Computed values

[r2SCAN+rVV10] Ru (0001) on an orthorhombic perovskite-structured LaScO₃ (010) substrate: interlayer distance at the interface = 1.59 angstrom
[r2SCAN+rVV10] BaYAu2Sb2 in P-3m1: main component Vzz of the EFG tensor at Au = 25.7 ×10²¹ V/m², asymmetry parameter η of the Au EFG tensor = 0.00, magnitude of CQ(Au) = 340 MHz, highest pure quadrupole resonance frequency of gold = 170 MHz